{"formula": "Bi2Se2S", "sg": "#166", "xc": "r2SCAN+D4", "enthalpy of formation [eV per atom]": -0.45}
{"formula": "Sm2CoGa8", "sg": "#123", "case": "(113)-oriented surface, spin polarization neglected", "xc": "r2SCAN", "specific surface energy [J m⁻²]": 1.09}